## tetragonal molybdenum disilicide (space group I4/mmm), Mo randomly substituted for Si, 3.2 per 100 lattice sites, or 5% of the Si sites, begun with parallel moments, atoms at rest, averaged over directions
LDA + Kubo-Greenwood on PBEsol geometries results
remark: the true value may be far higher, owing to localization; the host has few or slow carriers, so it may be off severalfold; relaxed without spin
residual electrical resistivity of the up-spin subband alone (initial moments taken as spin up): 760 μΩ-cm
residual electrical resistivity of the down-spin subband alone (initial moments taken as spin up): 760 μΩ-cm

## orthorhombic yttrium monosilicide (space group Cmcm), random distribution of silicon vacancies, 6.2 per 100 lattice sites, or 12% of the Si sites, begun with parallel moments, atoms at rest, averaged over directions
LDA + Kubo-Greenwood on PBEsol geometries results
remark: relaxed without spin
residual electrical resistivity of the up-spin subband alone (initial moments taken as spin up): 270 μΩ-cm
residual electrical resistivity of the down-spin subband alone (initial moments taken as spin up): 270 μΩ-cm